Calculated properties

Formula; Space group; System; expt.; Theory; Result
monoclinic Zn₃Pt₆CoNi₂; C2/m; -; -; DFT-PBEsol; lowest optical phonon at the zone centre (negative if imaginary) 43.07 cm⁻¹
orthorhombic MoWO₆; Cmm2; -; -; SG4; highest zone-centre vibration of the computed cell 1015 cm⁻¹
monoclinic indium oxide; C2/m; -1.5% uniaxial strain along [100]; unstrained In2O3 (bixbyite): band gap 2.9 eV (direct, dipole-forbidden); PBE0; theoretical band gap 2.9 eV
orthorhombic Na₂PbBr₄; Cmmm; -; -; DFT-PBEsol; bulk modulus 13 GPa